Simulation summary

| Compound | Method | Remark | Index of refraction at 1550 nm |
|---|---|---|---|
| glassy As27Sb41Te32 | r2SCAN with HSE06's shift | a learned potential made the glass | 5.629 |
| glassy Ge50Sb6Te44 | r2SCAN with HSE06's shift | a learned potential made the glass | 4.956 |
| amorphous As39Sb30S31 | r2SCAN with HSE06's shift | a learned potential made the glass | 3.812 |
| glassy Ge25Si25Te50 | r2SCAN with HSE06's shift | a learned potential made the glass | 3.825 |
| glassy Ge49Si14Te37 | r2SCAN with HSE06's shift | a learned potential made the glass | 4.340 |
| glassy Ge34Te23Se43 | r2SCAN with HSE06's shift | a learned potential made the glass | 2.994 |
| glassy Ge32As27Te27S14 | r2SCAN with HSE06's shift | a learned potential made the glass | 3.920 |
| glassy Ge23Se53S24 | r2SCAN with HSE06's shift | a learned potential made the glass | 2.328 |
| glassy Ge10Te64S26 | r2SCAN with HSE06's shift | a learned potential made the glass | 4.057 |
| amorphous Ge25As24Te51 | r2SCAN with HSE06's shift | a learned potential made the glass | 4.265 |
| glassy Ga25In18Sb25Te32 | r2SCAN with HSE06's shift | a learned potential made the glass | 4.863 |
| glassy Sb32Te55Se13 | r2SCAN with HSE06's shift | a learned potential made the glass | 4.754 |
| amorphous Sb40As20Te40 | r2SCAN with HSE06's shift | a learned potential made the glass | 5.434 |
| amorphous Ge31Sb15Te54 | r2SCAN with HSE06's shift | a learned potential made the glass | 4.696 |
| glassy As22Sb22Te32Se24 | r2SCAN with HSE06's shift | a learned potential made the glass | 4.158 |
| glassy Ge10Sb20Te48Se22 | r2SCAN with HSE06's shift | a learned potential made the glass | 4.047 |